Calculated properties

the reaction Al(CH3)2Cl* → Al(CH3)2* + Cl* on Al-terminated θ-CuAl2(001) precovered with 21.9 Cu per nm², 1.46 nm² cell | rev-vdW-DF2 (remark: this method missed its lab check on clean surfaces' barriers; the layer has a lower arrangement that the search missed; the barrier may be too high, as the path starts above the reactants' lowest state; the surface itself rearranges; counts from the reactant's rearranged layer; the top may be too high, as its layer is in a higher form than the reactant's; the layer is metastable) | TS energy vs. gas-phase reactant -0.93 eV | transition-state energy relative to that on the clean surface, both referenced to the gas phase -0.01 eV